First-principles data

| Compound | Space group | System | Functional | Remark | Result |
|---|---|---|---|---|---|
| ferroelectric Pca2_1 ZrO₂(111) film sandwiched between Ru(0001) electrodes under short-circuit conditions | - | thickness 8 cation layers, hcp-Ru strained to the film's in-plane lattice, single domain, abrupt interfaces, cubic fluorite as the polarization reference | r²SCAN+rVV10 | the same calculation in HSE06 missed its lab check | electron Schottky barrier height with polarization pointing away from the interface 1.63 eV; electron injection barrier at the electrode to which the polarization points 1.89 eV; depth of the valence-band maximum below the electrode Fermi level (P away from the interface) 2.75 eV; p-type Schottky barrier with polarisation pointing towards the interface 2.49 eV |
| AlN(101̄0) surface with each top-layer Al capped by one NH₂ and each top-layer N by one H | - | band of the N-H stretch of weakly hydrogen-bonded NH bonded to Al and Hf (one mode per cell) at the reacting site after the step N-H* + Hf(NMe2)4 → N-Hf(NMe2)3* + HNMe2, supercell cross-section 0.9 nm² | rev-vdW-DF2 | the product may have lower forms | vibrational frequency in the harmonic approximation 3294 cm-1 |
| shorted parallel-plate capacitor made of (0001)-oriented WZ Al₀.₈₆Sc₀.₁₄N and (111)-oriented, vanadium-terminated VN electrodes | - | 8 cation layers thick, ordered alloy with minority cations in zigzag chains, rock-salt VN strained to match the film, abrupt interfaces, single domain | r²SCAN+rVV10 | not checked against measurements | Pz(mid-film structure) − Pz(layered hexagonal) at zero field 126.8 μC/cm²; electric displacement field (D) at the film midplane 129.3 μC/cm²; mid-film ε⊥ (vs. bulk clamped to the film's in-plane lattice) 0.3 %; bulk value of the average out-of-plane cation–anion polar shift 0.56 Å |
| Al(111)/Al₀.₆₇Sc₀.₃₃N(0001)/W(110) capacitor, listed top to bottom, with wurtzite Al₀.₆₇Sc₀.₃₃N, short-circuited | - | 8 cation planes thick, ordered alloy with zigzag chains of the rarer cation, bcc W and fcc Al strained to fit the film, abrupt single-domain model, polarized away from the top interface, at the interface that the polarization points away from | r²SCAN+rVV10 | not checked against measurements; an electrode reconstructed | interfacial separation (outermost film cations to first electrode plane) 2.59 Å; out-of-plane buckling of the electrode's atomic layer adjacent to the film 0.86 Å; Bader charge per unit area of the electrode half nearer the interface 5.80 e/nm²; average Bader charge of the film's outermost N atoms -2.28 e; largest outward offset of the film's N from its terminal cation layer 0.59 Å |
| cubic yttria | - | vacant O site complexed with Y-site Al (Va_O–Al_Y), charge -2, C1 symmetry, atom: the defect's Al, with 2 O as neighbours | DFT-r2SCAN | - | on-site force constant along the stiffest axis (all other atoms fixed) 17.4 eV/Å²; middle eigenvalue of the on-site force-constant matrix with all other atoms held fixed 12.3 eV/Å²; self-force constant along the softest principal axis with the rest of the lattice frozen 7.29 eV/Å² |
| the reaction Mo(CH2CHCH2)Cp(CO)2* → MoCp(CO)2* + CH2CHCH2* on Mo(110) precovered with 9.1 NH per nm² | - | 1.75 nm² cell | harmonic transition-state theory on RPBE//rev-vdW-DF2 | the layer has a lower arrangement that the search missed; the layer rearranges into a higher form than its reference, and a lower one may exist; the barrier may be far too high, as the top wasn't joined to the reactant; no saddle, as the path falls straight to the products; may be too fast, as any rise to the separated fragments isn't counted | log₁₀ of the reaction probability per gas-surface collision at 300 °C, without blocking by the layer -16.3 |
| polar orthorhombic (Pca21) ZrO₂ with La on 6.25% of the cation sites and compensating vacancies on 1.56% of the O sites | - | (001) film, -1% biaxial strain, Zr₃₀La₂O₆₃ SQS cell, homogeneous polarization switching with polar and spacer layers interchanged | HSE06 on r²SCAN+rVV10 geometries | - | calculated band gap (at the transition state) 5.10 eV |
| the reaction Al(CH3)2Cl* → Al(CH3)Cl* + CH3* on Al/Sc-terminated Al3Sc(111) precovered with 8.6 CH3 per nm² | - | 1.16 nm² cell | rev-vdW-DF2 | this method missed its lab check on clean surfaces' barriers; it binds differently on the clean surface | ETS(covered) − ETS(clean), both relative to the gas phase 2.52 eV |
| Ta-doped α-Ga₂O₃ (R-3c) with 6.25% of the Ga sites substituted (2.6×10²¹ cm⁻³) | - | neutral dopants in a periodic supercell, undoped r2SCAN lattice parameters, without SOC | TASK on r²SCAN geometries | the same calculation in HSE06 missed its lab check; dopant states pin the Fermi level, so the carrier count is an estimate | electron optical mass (pristine host, rigid-band model, same carrier concentration) 0.340 mₑ; unscreened plasmon energy of the undoped host at matched electron density in the rigid-band approximation (RBA) 1.03 eV |
| transfer of the cyclo[CCHCHCHCH] ligand from adsorbed Ti(cyclo[CCHCHCHCH])Cl₃ to the Si/Ti-terminated Ti₅Si₃(0001) surface to leave adsorbed TiCl₃ | - | - | harmonic transition-state theory on r²SCAN+rVV10//rev-vdW-DF2 | the same calculation in rev-vdW-DF2 missed its lab check on barriers; run without spin, with rev-vdW-DF2's change with spin added; the program warned about an electronic state | log10 kb (s⁻¹ per site, unit coverages) at 300 °C 3.9 |
| hexagonal La₂O₃(0001) hydroxylated to 10.0 OH/nm² | - | reaction O-AlMe(OiPr)* + H2O → O-Al(OH)(OiPr)* + CH4 (co-reactant's ligand exchange; following O-H* + AlMe2(OiPr) → O-AlMe(OiPr)* + CH4; the grafted Al is bonded to one O and one OH of the surface), periodic surface cell, 1.20 nm² | transition-state theory on rev-vdW-DF2//r²SCAN+rVV10 | r2SCAN+rVV10 missed its lab check on barriers | log10(k/s⁻¹) from the adsorbed state at 300 °C 3.2; log10(k/s⁻¹) from the adsorbed state at 400 °C 4.6 |
| aqueous SiH₂(GeH₃)-GeH₃ + OH⁻ reaction (Si–Ge cleavage, SiGe cluster model) | - | 6 additional explicit water molecules, 1 M etchant, direct pathway without an adduct, not the lowest path found | PBE0-D3(BJ)/SMD//B3LYP-D4 | this method missed its lab check; ωB97M-V's barriers for Ge and SiGe are far above those from measured etch rates | Gibbs free energy barrier at 25 °C (largest rise from the reactants or any preceding minimum) 58.7 kJ/mol |
| niobium arsenide | I4₁md | freestanding 1.13 nm (112) film, 10 atomic layers thick, different top and bottom surfaces, ordered adsorption of H (3.2 atoms/nm²) on the Nb-terminated top only, conduction along [111̄] at 300 K | RPBE on rescaled r²SCAN geometries | not checked against measurements; functionals differ widely on its moments; a lower magnetic state may have been missed | conductance per unit width in the ballistic limit 2.85 G₀/nm; ballistic Landauer conductance per cross-sectional area G/A 0.194 ×10¹⁵ S/m²; bulk-normalized ballistic conductance per area 6.07; electrical conductivity normalized to the bulk value for the same constant relaxation time 3.18; G↑/(G↑ + G↓) in the ballistic limit (↑ = majority spin) 58 %; ballistic conductance normalised by that of the bare film for the same transport direction 0.859 |
| amorphous gallium-zinc oxide (2:1 Ga:Zn) | - | Ga atom (with a share of the trapped electrons; neighbours O at 1.89, 1.90 and 2.06 Å; nearest metal Ga at 2.43 Å; 1.8 Å from the defect) at an O vacancy (charge 0; the missing O was bonded to 3 Ga; nearest metals Ga at 1.3 Å, Ga at 1.8 Å, Ga at 2.9 Å, Zn at 3.4 Å and Ga at 3.5 Å) | HSE06 ΔSCF on r²SCAN geometries | not checked against measurements; a learned potential made the glass; includes a lasting rearrangement of the glass | Ga 2p binding energy relative to the average for gallium in the defect-free film -0.53 eV |
| wurtzite gallium nitride | P6₃mc | Ga-site Sr (Sr_Ga), charge +1, spin 1, about Cs symmetry, nucleus: N with 4 Ga at 1.92 to 1.96 Å, 2.84 Å from the atom with the most spin, mean of 2 alike | DFT-HSE06 | - | ¹⁴N HFC principal value Aii (lowest in magnitude) 0.66 MHz; ¹⁴N HFC principal value Aii (second largest in magnitude) 0.69 MHz; largest-magnitude principal value of the ¹⁴N hyperfine tensor 5.87 MHz; core spin-polarisation contribution to the ¹⁴N Fermi contact term -1.69 MHz |
| interstitial K in amorphous Mo₂C | - | largest-void insertion with ionic relaxation, mean of the per-site values | PBEsol on r²SCAN geometries | not checked against measurements; a learned potential made the glass | solution energy relative to bulk K 4.40 eV |